In4Al2AsBi5 [P3m1] / WC (remark: doubtful: it includes the strain energy of another functional's geometry) / formation energy per atom: 0.06 eV/atom
GaAlN2 [P4/nmm], at 8 GPa / DD-RSH-CAM / calculated bandgap energy: 4.30 eV
calcium lanthanum sulfide (Ca2LaS3) [P-3m1] / HSE06 hybrid DFT / electronic density of states near the Fermi level (within about 0.2 eV): 0.218 states/eV per atom
TiZr2S3Se3 [P3m1], in the HfZr2S3Se3 lattice / HSE06+D3(BJ) / lowest optical-branch frequency at the BZ center (negative for an imaginary mode): 27.13 cm⁻¹
Al2PAs [P-4m2], +2.4% uniaxial strain along [001], other dimensions held / GLLB-SC / calculated bandgap energy: 2.22 eV
tin gold antimonide (SnAu2Sb) [Pm] / r2SCAN meta-GGA / cell volume per atom: 22.5 Å3/atom
ZrMoS3Te [P3m1] / BEEF-vdW (remark: doubtful) / cell volume per atom: 22.9 Å3/atom
AlP [P42/mnm], +3% biaxial strain in the (100) plane / r2SCAN+D3(BJ)-ATM / cell volume per atom: 21.8 Å3/atom
lithium rubidium potassium antimonide (LiRbKSb) [F-43m] / DFT (PBEsol) (remark: without LO-TO splitting) / top zone-centre optical mode: 134 cm⁻¹
chalcopyrite GaP0.5As0.5 / HSE06 hybrid DFT / calculated Eg^dir: 2.064 eV; vs observed: GaP0.5As0.5 (alloy, F-43m): smallest direct gap = 2.04 eV (polycrystal, 1e+17 carriers per cm³, 300 K, electroreflectance)
ordered Cd0.2Hg0.8Te [R3m] / Stillinger-Weber (force field) / isotropic shear modulus μ (Hill approximation): 15.44 GPa / polycrystalline Young's modulus (Hill): 41.30 GPa / elastic stiffness constant C11: 65.01 GPa / elastic stiffness constant C12: 32.18 GPa / elastic stiffness constant C13: 29.90 GPa / elastic stiffness constant C33: 67.16 GPa; vs observed: Cd0.2Hg0.8Te (alloy, F-43m): Young's modulus = 48.1 GPa (single crystal, (111) face, Bridgman-grown)
Ti3S4Se2 [P3m1] / DFT-LDA / electronic density of states near the Fermi level (within about 0.2 eV): 0.247 states/eV per atom
ZrZnSn2 [P4/mmm] / PET-OMat-S (machine-learned potential) / formation energy per atom: -0.19 eV/atom
indium bismuth antimonide (In4BiSb3) [I4mm] / HSE06+D3(BJ) / calculated bandgap energy: 0.00 eV
intermetallic LaYPd4Al2 [P-6m2] / r2SCAN meta-GGA / ab-plane electron-phonon resistivity at 300 K: 14.28 uOhm cm / e-ph resistivity at 300 K (I ∥ c): 35.06 uOhm cm / λe-ph: 0.334 / electron mean free path at 300 K: 8.265 nm
intermetallic SrCaAuBi [F-43m] / N12 / lowest optical-branch frequency at the BZ center (negative for an imaginary mode): 47.36 cm⁻¹